At the r2SCAN level, B at the coincidence interface of Rh(111) with O-terminated α-quartz SiO2(0001) (most stable site, one solute atom per 0.81 nm², matched at 13:4 surface cells, rotated by 13.9°, SiO2 strained by -1.5% and -1.5%) (remark: an idealized interface, with no sites tried inside the SiO2) shows a distance between the boron solute and its closest oxygen neighbor of 1.35 Å, a Bader charge of the B solute of 1.86 e and a site volume of the B solute from Voronoi tessellation of 9.8 Å³.
At the r2SCAN level, B at the coincidence interface of Ir(111) with Al-terminated α-Al2O3(0001) (most stable site, one solute atom per 0.77 nm², matched at 3:1 surface cells, rotated by 30°, Al2O3 strained by -1.1% and -1.1%) (remark: an idealized interface, with no sites tried inside the Al2O3) shows a distance between the boron solute and its closest oxygen neighbor of 1.52 Å, a Bader charge of the B solute of 1.76 e and a site volume of the B solute from Voronoi tessellation of 7.7 Å³.